the activated complex in the gas-phase protolytic reaction between MoOCl<sub>4</sub> and CH<sub>3</sub>OH that yields MoO(CH<sub>3</sub>O)Cl<sub>3</sub> and HCl (on the singlet surface) was studied in ωB97X-D3(BJ), where its H-Cl distance (forming bond) equals 1.51 Å and its H-Cl Mayer bond order (forming bond) equals 0.58.
Within ωB97X-D3(BJ), the activated complex in the gas-phase protolytic reaction between MoCl<sub>4</sub> and HI that yields MoCl<sub>3</sub>I and HCl (reaction path with spin multiplicity 3) is found to have a H-Cl distance (forming bond) of 1.32 Å and a H-Cl Mayer bond order (forming bond) of 0.84.
the activated complex in the gas-phase protolytic reaction between SiHCl<sub>3</sub> and HI that yields SiHCl<sub>2</sub>I and HCl (on the singlet surface) was studied in ωB97X-D3(BJ), where its H-Cl distance (forming bond) equals 1.40 Å and its H-Cl Mayer bond order (forming bond) equals 0.68.
the TS of the addition channel leading to MoO(OH)ClI<sub>2</sub> in the gas-phase reaction of MoO<sub>2</sub>I<sub>2</sub> with HCl (on the singlet surface) was studied in ωB97X-D3(BJ), where its H-Cl distance (breaking bond) equals 1.61 Å, its H-Cl Mayer bond order (breaking bond) equals 0.44, its Mo-Cl distance (forming bond) equals 2.77 Å, its Mo-Cl Mayer bond order (forming bond) equals 0.52, its H-O distance (forming bond) equals 1.18 Å and its H-O Mayer bond order (forming bond) equals 0.48.